* (100)-oriented ordered Hf₀.₅Ti₀.₅O₂ surface (space group No. 113), 7.1 Å film: AM05 (remark: doubtful: it includes the strain energy of another functional's geometry) surface energy 1.07 J/m2
* (112̄0)-oriented CoNiGeSi₃ surface (space group No. 160), 3.8 Å film: GGA-PBEsol surface energy 1.54 J/m2
* (100)-oriented MnFeGe₂ surface (space group No. 4), 13.9 Å film: GGA-PBEsol surface energy 1.67 J/m2
* KF (potassium fluoride) (space group No. 225): r²SCAN calculated electronic band gap 6.91 eV [experiment: band gap = 10.7 eV (rocksalt)]
* (110)-oriented chalcopyrite silver thiogallate surface (space group No. 122), 6.1 Å film: GGA-PBE mean NN distance 2.321 Å, slab thickness between the outermost nuclei 4.861 Å, smallest interatomic separation 2.212 Å
* spinel cadmium indate, neutral Cd monovacancy, 28-atom cell, from the pure elements: PET-OMat-S (machine-learned potential) formation enthalpy 5.44 eV
* (100)-oriented K₅Sr₂As₃ surface (space group No. 139), 5.4 Å film: GGA-PBEsol surface energy 0.29 J/m2
* (101̄0)-oriented alpha-nickel(II) sulfide surface, 14.9 Å film: r²SCAN (remark: doubtful: it includes the strain energy of another functional's geometry) surface energy 0.61 J/m2